When CaTi(BO3)2 (R-3) is calculated with r2SCAN+U, scaled to measurement, the energy of Mn²⁺'s emission from r2SCAN+U is 2.23 eV.
When Ba3 Ca1 O20 Pd4 Tb8 (I4/m, #87) is calculated with r2SCAN, the formation energy is -2.96 eV per atom.
When YBiO4 (C2/c) is calculated with HSE06, the calculated least direct gap is 2.49 eV.
When Pt5PbP (P4/mmm) is calculated with r2SCAN, the formation energy is -0.27 eV per atom.
When Be2Al3As3I4 (C2) is calculated with HSE06+D3, the volume is 26.2 Å³ per atom.
When the (001) surface of La1 Ru3 Ta6 (P4/mmm, #123) is calculated with r2SCAN, the surface energy is 0.69 J/m².
When Cu1 La1 O4 Sr1 (I4mm, #107) (spin-paired calculation) is calculated with r2SCAN, the volume is 13.1 Å³ per atom.
We ran r2SCAN on Nd2 Ni1 Pd1 (Pnma, #62) (remark: 4f moments left out) and found that its magnetic moment is 0.00 μB per atom.